Simulation summary

| compound | space group | system | functional | formation energy [eV] |
|---|---|---|---|---|
| cubic ordered Si0.875Ge0.125 | P-43m | neutral Vac_{Si} center (next to 1 Ge and 3 Si), 32-atom cell, Ge-rich | DFT (PBEsol) | 3.46 |